Compound & Symmetry & Case & Method & Result & lab value \\
\hline
tetragonal KBaMn₂Bi₃ & I4/mmm & - & r2SCAN & density ρ 6.69 g/cm^3; E_compound − E_competing phases 0 meV per atom; cohesive energy per atom 2.86 eV per atom; total density of states (TDOS) at EF 0.07 per eV per atom & - \\
Ba2IrTaSe6 & P-3m1 & - & r2SCAN+rVV10 & density ρ 7.18 g/cm^3; E_compound − E_competing phases 47 meV per atom; cohesive energy per atom 5.02 eV per atom & - \\
LiH5TeO6 & P1 & - & r2SCAN+rVV10 & density ρ 3.42 g/cm^3; cohesive energy per atom 3.75 eV per atom & - \\
orthorhombic CsCoS₂ & Cmce & - & r2SCAN & density ρ 3.73 g/cm^3; E_compound − E_competing phases 23 meV per atom; cohesive energy per atom 3.67 eV per atom & - \\
cubic NbFe & Pm3̄m & - & r2SCAN & density ρ 8.45 g/cm^3; E_compound − E_competing phases 91 meV per atom; cohesive energy per atom 5.49 eV per atom; total density of states (TDOS) at EF 0.84 per eV per atom & - \\
hexagonal TiRhAs & P6̄2m & - & r2SCAN+rVV10 & density ρ 8.39 g/cm^3; E_compound − E_competing phases 77 meV per atom; cohesive energy per atom 5.53 eV per atom; total density of states (TDOS) at EF 0.43 per eV per atom & - \\
monoclinic Li₅Fe₂O₇ & Cc & - & r2SCAN+U & density ρ 2.90 g/cm^3; E_compound − E_competing phases 134 meV per atom & - \\
tetragonal Ba₃Sr₂Fe₃O₁₀(O₂) & P4/mmm & - & r2SCAN+U & density ρ 5.83 g/cm^3; E_compound − E_competing phases 31 meV per atom; total density of states (TDOS) at EF 0.08 per eV per atom & - \\
OsIrBe2 & Fm-3m & - & PBE & density ρ 15.13 g/cm^3; E_compound − E_competing phases 116 meV per atom; cohesive energy per atom 6.06 eV per atom; total density of states (TDOS) at EF 0.71 per eV per atom & - \\
monoclinic FeTa₂S₆ & Cm & - & r2SCAN+rVV10 & density ρ 6.13 g/cm^3; E_compound − E_competing phases 42 meV per atom; cohesive energy per atom 5.41 eV per atom & - \\
monoclinic CsPbScO₄ & P2₁/m & - & r2SCAN+rVV10 & density ρ 5.76 g/cm^3; E_compound − E_competing phases 35 meV per atom; cohesive energy per atom 4.99 eV per atom & - \\
monoclinic Li₂MoO₃ & C2/m & - & r2SCAN+U & density ρ 4.69 g/cm^3; E_compound − E_competing phases 18 meV per atom & Li2MoO3 (α, cubic, Fm-3m): density 4.89 g/cm³ (X-ray density, X-ray diffraction) \\
cubic SrF₂ & - & - & r2SCAN & density ρ 4.30 g/cm^3; E_compound − E_competing phases -1489 meV per atom; cohesive energy per atom 5.42 eV per atom & density 4.24 g/cm³ (293 K), cohesive energy 368.3 kcal/mol \\
alpha-CdSO₄ & Pmn2₁ & - & r2SCAN+rVV10 & density ρ 4.82 g/cm^3; E_compound − E_competing phases -111 meV per atom; cohesive energy per atom 4.22 eV per atom & density 4.692 g/cm³ (293 K) \\
trigonal Rb₃Ag(CN)₂ & P3̄m1 & - & r2SCAN & density ρ 3.27 g/cm^3; E_compound − E_competing phases 180 meV per atom; cohesive energy per atom 3.92 eV per atom & - \\
orthorhombic Cs₃MnO₄ & Imm2 & - & r2SCAN+U & density ρ 4.58 g/cm^3 & - \\
FeB-type EuCu & - & - & r2SCAN & density ρ 7.21 g/cm^3; E_compound − E_competing phases -15 meV per atom; cohesive energy per atom 3.16 eV per atom; total density of states (TDOS) at EF 0.63 per eV per atom & - \\
rhombohedral RbCd₂Zn₂Sb₃ & R3̄m & - & r2SCAN+rVV10 & density ρ 5.64 g/cm^3; E_compound − E_competing phases 23 meV per atom; cohesive energy per atom 2.12 eV per atom & - \\
AgScSe2 & R3m & - & r2SCAN & density ρ 5.42 g/cm^3; E_compound − E_competing phases 8 meV per atom; cohesive energy per atom 4.26 eV per atom & AgScSe2 (orthorhombic, AgErSe2 type, P212121): density 5.33 g/cm³ (X-ray density) \\
Mn2UO6 & C2/m & - & r2SCAN+U & density ρ 7.03 g/cm^3; E_compound − E_competing phases 19 meV per atom & - \\
cubic Na₃NbTe₄ & P4̄3m & - & PBE & density ρ 2.53 g/cm^3; E_compound − E_competing phases 81 meV per atom; cohesive energy per atom 3.12 eV per atom & - \\
tetragonal PdPtCuZn & I4/mmm & - & r2SCAN+rVV10 & density ρ 13.31 g/cm^3; total density of states (TDOS) at EF 0.21 per eV per atom & - \\
hexagonal KMo₃Te₃ & P6₃/m & - & r2SCAN & density ρ 6.15 g/cm^3; E_compound − E_competing phases -68 meV per atom; cohesive energy per atom 4.09 eV per atom & - \\
γ-Na₂Ti₃Cl₈ & - & - & r2SCAN & density ρ 2.76 g/cm^3; E_compound − E_competing phases 43 meV per atom; cohesive energy per atom 3.90 eV per atom & - \\
hexagonal Ti₂PS & P6₃/mmc & - & PBE & density ρ 4.24 g/cm^3; E_compound − E_competing phases 48 meV per atom; cohesive energy per atom 5.58 eV per atom; total density of states (TDOS) at EF 0.58 per eV per atom & - \\
tephroite (Mn₂SiO₄) & - & - & r2SCAN+U+rVV10 & density ρ 4.16 g/cm^3; E_compound − E_competing phases -26 meV per atom & density 4.044 g/cm³ (tephroite) \\
Cs2TlAsCl6 & Fm-3m & - & r2SCAN & density ρ 3.79 g/cm^3; E_compound − E_competing phases 20 meV per atom; cohesive energy per atom 2.92 eV per atom & - \\
tetragonal VOF & P4₂/m & - & PBE & density ρ 4.27 g/cm^3; E_compound − E_competing phases -1 meV per atom; cohesive energy per atom 5.76 eV per atom; total density of states (TDOS) at EF 0.39 per eV per atom & VOF (rutile, P42/mnm): density 4.46 g/cm³ (directly observed density) \\
InF & P4/nmm & no spin & r2SCAN+U & density ρ 5.58 g/cm^3; total density of states (TDOS) at EF 0.02 per eV per atom & - \\
BaAg2O2 & I41/amd & - & PBEsol & density ρ 7.10 g/cm^3 & - \\
tetragonal Mn₂Co₄GaP & P4/mmm & - & r2SCAN & density ρ 8.36 g/cm^3; E_compound − E_competing phases 23 meV per atom; cohesive energy per atom 4.28 eV per atom; total density of states (TDOS) at EF 0.34 per eV per atom & - \\
rhombohedral NaScTe₂ & R3̄m & - & PBE & density ρ 4.58 g/cm^3; E_compound − E_competing phases -72 meV per atom; cohesive energy per atom 3.70 eV per atom & - \\